Computed values

When interstitial H in amorphous In-Ga-Zn oxide (In:Ga:Zn = 1:1:4) (mean over samples) is calculated with r2SCAN + transition-state theory (remark: a learned potential made the glass; the activation energy is too high, to judge by measurements), the effective activation energy of defect diffusion, charge state +1, 100 to 400 °C is 1.10 eV.